{"compound": "Ca2PdZn2", "space_group": "Immm", "system": "(011) surface, ending in Ca over Zn", "method": "DFT (r2SCAN)", "γ_surf [J/m^2]": 0.80}
{"compound": "Ga3Y5(001) surface", "space_group": "P4/ncc", "system": "terminated by Ga over 4 Y", "method": "DFT (r2SCAN)", "γ_surf [J/m^2]": 1.12}
{"compound": "scheelite-type TcKO4(001) surface", "system": "terminated by 2 O over KTc", "method": "DFT (r2SCAN)", "γ_surf [J/m^2]": 0.20}
{"compound": "ScAlCO", "space_group": "P63mc", "system": "(10-10) surface, ending in half a plane of Al2O2 over ScC", "method": "DFT (r2SCAN)", "γ_surf [J/m^2]": 1.63}
{"compound": "SrAgTeF", "space_group": "P4/nmm", "system": "(101) surface, ending in Te over AgF", "method": "DFT (r2SCAN)", "γ_surf [J/m^2]": 0.54}
{"compound": "CuCa(001) surface", "space_group": "P21/m", "system": "terminated by Ca over Cu", "method": "DFT (r2SCAN)", "γ_surf [J/m^2]": 0.86}
{"compound": "BaCuSn2", "space_group": "Cmcm", "system": "(110) surface, ending in Ba over Sn", "method": "DFT (r2SCAN)", "γ_surf [J/m^2]": 0.60}
{"compound": "Zr2PdH2", "space_group": "I4/mmm", "system": "(101) surface, ending in half a plane of Pd over H", "method": "DFT (r2SCAN)", "γ_surf [J/m^2]": 1.68}
{"compound": "Ga4CuRhSc2(100) surface", "space_group": "Amm2", "system": "terminated by a half-occupied layer of ScCu over Ga", "method": "DFT (r2SCAN)", "γ_surf [J/m^2]": 1.69}
{"compound": "PN2H(001) surface", "space_group": "P212121", "system": "terminated by H over N and P", "method": "DFT (r2SCAN)", "γ_surf [J/m^2]": 1.56}
{"compound": "CsCl-type AgMg(100) surface", "system": "terminated by a half-occupied layer of Ag over Mg", "method": "DFT (r2SCAN)", "γ_surf [J/m^2]": 1.22}
{"compound": "Ni5Sc6(100) surface", "space_group": "Immm", "system": "terminated by Ni5Sc6 over Ni5Sc6", "method": "DFT (r2SCAN)", "γ_surf [J/m^2]": 1.42}
{"compound": "ZrCu2Te3(010) surface", "space_group": "C2/m", "system": "terminated by ZrCu2Te3 over ZrCu2Te3", "method": "r2SCAN+rVV10", "γ_surf [J/m^2]": 0.66}
{"compound": "MnAlTeO6", "space_group": "C2/c", "system": "(010) surface, ending in Al over 2 O and TeO2", "method": "r2SCAN+U", "γ_surf [J/m^2]": 1.04}
{"compound": "Sc6Te2Se(310) surface", "space_group": "C2/m", "system": "terminated by Te over Sc", "method": "DFT (r2SCAN)", "γ_surf [J/m^2]": 0.83}
{"compound": "NiSO4", "space_group": "Cmcm", "system": "(112) surface, ending in O over O", "method": "r2SCAN+U", "γ_surf [J/m^2]": 0.65}
{"compound": "CoSmSi2(010) surface", "space_group": "Cmcm", "system": "terminated by Si over Sm", "method": "DFT (r2SCAN)", "γ_surf [J/m^2]": 1.73}
{"compound": "IrCaSr3O6(11-20) surface", "space_group": "R-3c", "system": "terminated by 2 Sr over 2 O", "method": "DFT (r2SCAN)", "γ_surf [J/m^2]": 0.97}
{"compound": "La5CuTi2O7S5", "space_group": "Pnma", "system": "(101) surface, ending in Cu over O", "method": "DFT (r2SCAN)", "γ_surf [J/m^2]": 0.92}
{"compound": "CuCd2P2O8(100) surface", "space_group": "P-1", "system": "terminated by a half-occupied layer of Cu over O", "method": "DFT (r2SCAN)", "γ_surf [J/m^2]": 0.66}
{"compound": "YPtZn", "space_group": "Pnma", "system": "(210) surface, ending in Pt over Y", "method": "DFT (r2SCAN)", "γ_surf [J/m^2]": 1.16}
{"compound": "Cu2UO10P2(001) surface", "space_group": "C2/m", "system": "terminated by a half-occupied layer of Cu over O", "method": "DFT (r2SCAN)", "γ_surf [J/m^2]": 0.59}
{"compound": "KHTeOF4", "space_group": "P21", "system": "(001) surface, ending in F over TeF", "method": "DFT (r2SCAN)", "γ_surf [J/m^2]": 0.11}
{"compound": "Cr2Cs3Br9(0001) surface", "space_group": "P63/mmc", "system": "terminated by Cs over 3 Br", "method": "r2SCAN+U+rVV10", "γ_surf [J/m^2]": 0.18}
{"compound": "TlCrTe2", "space_group": "P-3m1", "system": "(10-10) surface, ending in Te over TlCr", "method": "r2SCAN+rVV10", "γ_surf [J/m^2]": 0.53}
{"compound": "Zn2IrSc3(130) surface", "space_group": "Cmmm", "system": "terminated by a half-occupied layer of Sc over IrZn2", "method": "DFT (r2SCAN)", "γ_surf [J/m^2]": 1.76}
{"compound": "Mn2Na3SbO6(10-1) surface", "space_group": "C2/m", "system": "terminated by O over Na3Mn2SbO4", "method": "r2SCAN+U", "γ_surf [J/m^2]": 0.81}
{"compound": "YPSe3S(010) surface", "space_group": "P-1", "system": "terminated by a half-occupied layer of S over Y", "method": "r2SCAN+rVV10", "γ_surf [J/m^2]": 0.30}
{"compound": "Ti6ON2(0001) surface", "space_group": "P-31m", "system": "terminated by 3 Ti over ON2", "method": "DFT (r2SCAN)", "γ_surf [J/m^2]": 2.77}
{"compound": "Zr3Y4O12(01-1) surface", "space_group": "P-1", "system": "terminated by 2 O over O", "method": "DFT (r2SCAN)", "γ_surf [J/m^2]": 1.05}
{"compound": "RuV2(103) surface", "space_group": "I4/mmm", "system": "terminated by RuV2 over RuV2", "method": "DFT (r2SCAN)", "γ_surf [J/m^2]": 2.99}
{"compound": "Cr2DySi2(103) surface", "space_group": "I4/mmm", "system": "terminated by Cr over Si", "method": "DFT (r2SCAN)", "γ_surf [J/m^2]": 1.65}